First-principles data

Task: estimate the rev-vdW-DF2 on r2SCAN+rVV10 geometries result for Nb/1T-HfSe2 monolayer with one upper-face Se monovacancy (one Nb atom, no substrate) (remark: the same calculation in r2SCAN+rVV10 missed its lab check).
Answer: E_ads at the most favorable site, referenced to the isolated atom, positive for binding 5.25 eV

Q: What does PBEsol ΔSCF on r2SCAN geometries give for a vacancy of As next to a vacancy of Ga in CuAu-I ordered InGaAs2 (space group P-4m2) (In and Ga in alternate (001) planes (the real alloy is mostly random), charge -2, atom: In with 3 As at 2.69 to 2.76 Å and 1 In at 3.02 Å, 2.1 Å from the defect) (remark: such values missed their lab check, which had only other elements; one k-point can split like atoms by about 0.3 eV)?
A: The change in indium 3d binding energy from its perfect-crystal value is -0.40 eV.

Task: estimate the r2SCAN+rVV10//rev-vdW-DF2 result for the fragmentation of adsorbed SiH3N(CH3)2 into N(CH3)2 and SiH3 adspecies on Si-terminated NiSi2(111) (remark: not checked against measurements).
Answer: reaction energy for separately adsorbed reactants and products -0.55 eV

Task: estimate the r2SCAN+rVV10 result for RuO4 adsorbed on a full inhibitor layer of acetylacetone (enol) (bound by Hacac → C5H7O2* + ½ H2; 2.7 per nm²), less one molecule per cell, on bare copper(111) (1.48 nm² cell) (remark: not checked against measurements; the inhibitors move aside, over an unknown barrier).
Answer: non-dissociative adsorption energy (negative if bound) -4.04 eV

Q: What does DFT-r2SCAN give for Gd on Al's site in wurtzite AlN (space group P63mc)?
A: The shortest Gd–N separation, defect charge +1 is 2.16 Å and the displacement of Gd from the lattice site in charge state +1 is 0.16 Å.

Q: What does HSE06 ΔSCF give for a Si atom (bonded to 3 Si at 2.39 to 2.44 Å; 0.0 Å from the defect's centre; 0.5 Å into the Si from the interface) at a Si dangling bond (backed by three Si, a model of the Pb1 centre) (charge -1; 0.5 Å into the Si from the interface) in a stack of atomistic model 4 of SiO2 on the (001) surface of silicon (remark: atoms' shifts narrowly missed their lab check; one small model of the interface; the frozen core made Si's shifts 12% too large in test molecules)?
A: The Si 2p binding energy minus its mean over interior atoms of the silicon without the defect is -1.37 eV.

Task: estimate the DFT-r2SCAN result for Au_{Hf} in baddeleyite-type HfO2 (net spin 0 μB at charge -1 and 1 μB at charge -2) (remark: such barriers missed their lab check, and real ones can be far lower).
Answer: classical barrier to electron trapping by the defect in charge state -1, from configuration-coordinate curves 0.10 eV and nonradiative electron capture barrier in the Marcus approximation, charge state -1 before capture 0.10 eV

Q: What does DD-PBE0 on r2SCAN geometries give for an excess Al atom in non-crystalline Al2SiO5 (charge 0, mean over cells) (remark: not checked against measurements; a learned potential made the glass; a lower path may be missing)?
A: The ΔE‡ for 10 Å migration from the lowest-energy site is 3.04 eV.

Q: What does HSE06 on r2SCAN geometries give for a Zn atom (bonded to 3 O; to 4 O without the defect; 1.82 Å from the defect) at an O vacancy (charge 0; the missing O was bonded to 3 In and 1 Zn; nearest metals In at 1.8 Å, Zn at 1.8 Å, In at 2.2 Å, In at 2.9 Å and Zn at 3.7 Å) in amorphous In-Ga-Zn oxide (In:Ga:Zn = 1:1:2) (remark: such values missed their lab check; a learned potential made the glass)?
A: The ⁶⁷Zn C_Q is -16.6 MHz.

Q: What does r2SCAN + T-matrix and Boltzmann transport give for P_{i} in 4H-SiC (space group P63mc) (4H polytype, charge +1, no free-carrier scattering, averaged over directions) (remark: this method missed its lab check on dopants that give free carriers; the defect's scattering is probably a little low)?
A: The lattice thermal conductivity κL (300 K, 1e17 defects/cm³) is 427 W m-1 K-1, the κ_lat(300 K) at a defect concentration of 1×10¹⁸ cm⁻³ is 409 W m-1 K-1, the phonon contribution to the thermal conductivity at room temperature with 1 × 10¹⁹ defects per cm³ is 314 W m-1 K-1 and the kph (300 K, defect conc. 1e20 cm⁻³) is 157 W m-1 K-1.

Q: What does ωB97M-V//ωB97X-D3(BJ) give for the gas-phase dipolar dissociation e⁻ + InH(NH3) → InH⁻ + NH3⁺ + e⁻ (remark: not checked against measurements)?
A: The 0 K thermochemical threshold energy is 10.22 eV.

Task: estimate the ωB97M-V//ωB97X-D3(BJ) result for the gas-phase dissociation Hf(OEt) → Hf + OEt (remark: not checked against measurements; an atom's spin-orbit lowering may be too small; a structure keeps a stray imaginary mode).
Answer: dissociation energy at 0 K 5.13 eV

Task: estimate the DFT-r2SCAN result for an O atom (bonded to 3 In and 1 Zn; to 3 In and 2 Zn without the defect; 2.98 Å from the defect) at interstitial H (charge -1; as H on metal; nearest metals Zn at 1.7 Å, Zn at 1.7 Å, Zn at 2.9 Å, In at 2.9 Å and Zn at 3.1 Å) in amorphous In-Zn oxide (In:Zn = 1:3) (remark: such values missed their lab check; a learned potential made the glass; usually not the lowest form at this charge).
Answer: NQCC C_Q for ¹⁷O 1.51 MHz and asymmetry parameter of the nuclear quadrupole interaction 0.84

Task: estimate the DFT-PBEsol result for Ni on Al's site paired with one Al vacancy in Al3 Ni1 (space group Pnma) (remark: not checked against measurements; its lowest form is Ni vacancy plus 2 × Ni on Al's site).
Answer: complex binding energy (Ni vacancy and 2 × Ni on Al's site, > 0 is attractive) 0.81 eV

Task: estimate the RPBE result for N segregant at the Ti-terminated Rh(111)/TiN(111) coincidence interface (one solute atom per 1.00 nm², matched at 16:13 surface cells, rotated by 13.9°, TiN strained by -0.4% and -0.4%) (remark: not checked against measurements; an idealized interface, with no sites tried inside the TiN).
Answer: ΔE_seg for the lowest-energy segregation site, bulk Rh interstitial reference (negative = attractive) -1.86 eV

Q: What does r2SCAN+rVV10 give for an unsupported 7-cation-layer Hf0.5Zr0.5O2 (101) slab cleaved from the monoclinic P21/c phase (Hf and Zr in alternate planes, bare) (remark: not checked against measurements)?
A: The in-plane surface stress τ in the direction of the 5.21 Å cell vector (positive in tension) is 1.72 N/m, the tension-positive surface stress at right angles to the cell's 5.21 Å side is -0.11 N/m and the absolute in-plane shear surface stress parallel to the 5.21 Å cell edge is 1.22 N/m.